crystal, system, functional, remark, "adsorption Gibbs free energy ΔG_ads(T, p) at T = 200 °C and p = 10 Pa, harmonic approximation [eV]", "adsorption Gibbs free energy ΔG_ads(T, p) at T = 300 °C and p = 10 Pa, harmonic approximation [eV]", "adsorption Gibbs free energy ΔG_ads(T, p) at T = 400 °C and p = 10 Pa, harmonic approximation [eV]"
CH3I on (131)-oriented C54 TiSi2 with a mixed Si/Ti terminating layer (crystal axes chosen so that a < b < c), -, r2SCAN+rVV10//rev-vdW-DF2, the same calculation in rev-vdW-DF2 missed its lab check on binding energies, -0.01, 0.21, 0.43
Al(CH3)Cl2 adsorbed on Al-terminated D023-ZrAl3(110), -, rev-vdW-DF2, this method missed its lab check on binding energies, -0.63, -0.37, -0.11
CH3_ads on iridium (100), -, r2SCAN+rVV10//rev-vdW-DF2, the same calculation in rev-vdW-DF2 missed its lab check on binding energies, -1.14, -0.89, -0.65
Al(C2H5)2F adsorbed on the Al/Ru termination of RuAl(110), -, optB88-vdW//rev-vdW-DF2, the same calculation in rev-vdW-DF2 missed its lab check on binding energies, -0.55, -0.25, 0.05
Al(CH3CH(CH2)CH3)2F on Al-terminated NiAl(100), -, r2SCAN+rVV10//rev-vdW-DF2, "the same calculation in rev-vdW-DF2 missed its lab check on binding energies; some starts fell apart, so it may be short-lived", -1.26, -0.96, -0.66
tmeda adsorbed on Co/Si-terminated CoSi2(110), tmeda: tetramethylethylenediamine, optB88-vdW//rev-vdW-DF2, the same calculation in rev-vdW-DF2 missed its lab check on binding energies, -0.03, 0.27, 0.58
Al(CH3CH(CH2)CH3)2Cp adsorbed on Al/Cu-terminated η2-CuAl(001) (axes b < c < a), -, optB88-vdW//rev-vdW-DF2, "the same calculation in rev-vdW-DF2 missed its lab check on binding energies; an adsorbate's ring lies on the surface, and has nearly left its metal", -0.37, -0.03, 0.31